{"formula": "VO2", "sg": "Pbca", "xc": "GGA-PBEsol", "highest spin magnetic moment among all atomic sites [Bohr magnetons]": 0.863}
{"formula": "IrCo₃Ni₂ (112̄0)", "sg": "No. 156", "case": "6.4 Å thick", "xc": "HISS", "remark": "doubtful: the run may have ended in a false, metastable or unconverged electronic or spin state", "highest spin magnetic moment among all atomic sites [Bohr magnetons]": 2.333}
{"formula": "Cu3Nb2O8", "sg": "P-1", "case": "Rh substituting for Nb, 1 in 4", "xc": "r²SCAN", "remark": "not the ground state; doubtful", "highest spin magnetic moment among all atomic sites [Bohr magnetons]": 0.661}
{"formula": "K₂MnH₆", "sg": "No. 225", "xc": "r²SCAN", "highest spin magnetic moment among all atomic sites [Bohr magnetons]": 2.568}
{"formula": "copper(II) tantalate", "sg": "No. 2", "case": "Ti replacing Ta (TiTa), 1 of 8 replaced", "xc": "GGA-PBEsol", "remark": "not the ground state", "highest spin magnetic moment among all atomic sites [Bohr magnetons]": 0.473}
{"formula": "Ba5Ta4O15", "sg": "P-3m1", "case": "Re substituting for Ta (3-fold site), 1 in 4", "xc": "GGA-PBEsol", "remark": "doubtful: differences from other cells or methods may come from unequal k-meshes, smearings or other settings", "highest spin magnetic moment among all atomic sites [Bohr magnetons]": 0.719}
{"formula": "Ba₂VO₄ (001)", "sg": "No. 139", "case": "6.6 Å thick", "xc": "r²SCAN", "highest spin magnetic moment among all atomic sites [Bohr magnetons]": 0.978}
{"formula": "ZrP2O6F2", "sg": "P-3", "case": "neutral F vacancy, 33-atom cell", "xc": "rev-vdW-DF2", "highest spin magnetic moment among all atomic sites [Bohr magnetons]": 0.268}
{"formula": "RhAg₂F₈", "sg": "No. 12", "xc": "HISS", "highest spin magnetic moment among all atomic sites [Bohr magnetons]": 0.739}
{"formula": "V₂MnBr₆", "sg": "No. 12", "xc": "r²SCAN", "remark": "not the ground state", "highest spin magnetic moment among all atomic sites [Bohr magnetons]": 4.619}
{"formula": "lanthanum manganite", "sg": "No. 167", "expt.": "LaMnO3 (perovskite, Pnma): ordered moment 3.9 μB (for Mn)", "xc": "GGA-PBEsol", "highest spin magnetic moment among all atomic sites [Bohr magnetons]": 3.095}
{"formula": "PbFCl-type HoSF (100)", "case": "3.7 Å thick", "xc": "HSE", "highest spin magnetic moment among all atomic sites [Bohr magnetons]": 3.941}
{"formula": "MnBiS₂Cl (010)", "sg": "No. 62", "case": "7.7 Å thick", "xc": "GGA-PBEsol", "remark": "not the ground state", "highest spin magnetic moment among all atomic sites [Bohr magnetons]": 4.244}
{"formula": "LiSc2NbO6", "sg": "R3", "case": "Ti substituting for Nb, 1 in 4", "xc": "HISS", "remark": "doubtful: differences from other cells or methods may come from unequal k-meshes, smearings or other settings", "highest spin magnetic moment among all atomic sites [Bohr magnetons]": 0.338}
{"formula": "thallium nickelate (001)", "sg": "No. 62", "case": "7.8 Å thick", "xc": "HSE", "highest spin magnetic moment among all atomic sites [Bohr magnetons]": 1.070}
{"formula": "BaMo₂F₈ (010)", "sg": "No. 71", "case": "12.5 Å thick", "xc": "GGA-PBEsol", "remark": "not the ground state", "highest spin magnetic moment among all atomic sites [Bohr magnetons]": 1.854}
{"formula": "CuNiO₂", "sg": "No. 12", "xc": "HSE", "highest spin magnetic moment among all atomic sites [Bohr magnetons]": 1.309}
{"formula": "TiHf₂NbO₈", "sg": "No. 65", "case": "neutral O vacancy (VO) (next to 2 Hf and 1 Nb), periodic cell with 24 atoms", "xc": "r²SCAN+D3(BJ)", "remark": "doubtful: the cell's symmetry or starting geometry may have kept it from a lower structure", "highest spin magnetic moment among all atomic sites [Bohr magnetons]": 0.488}
{"formula": "Mg₅MnS₆", "sg": "No. 12", "xc": "r²SCAN", "highest spin magnetic moment among all atomic sites [Bohr magnetons]": 4.504}
{"formula": "CdMn₂Br₆", "case": "2D sheet", "xc": "r²SCAN+rVV10", "highest spin magnetic moment among all atomic sites [Bohr magnetons]": 4.614}
{"formula": "post-perovskite NaZnF3", "sg": "Cmcm", "case": "neutral F vacancy (site 1 of 2), 30-atom cell", "xc": "r²SCAN", "highest spin magnetic moment among all atomic sites [Bohr magnetons]": 0.126}
{"formula": "Rb2P2MnS6", "sg": "P21/c", "case": "(010) surface, 18.3 Å film", "xc": "GGA-PBEsol", "highest spin magnetic moment among all atomic sites [Bohr magnetons]": 4.315}
{"formula": "BaEr₂NiO₅ (100)", "sg": "No. 71", "case": "3.7 Å thick", "xc": "HSE", "highest spin magnetic moment among all atomic sites [Bohr magnetons]": 2.963}
{"formula": "ZrVO₄", "sg": "No. 13", "xc": "vdW-DF-cx", "highest spin magnetic moment among all atomic sites [Bohr magnetons]": 0.926}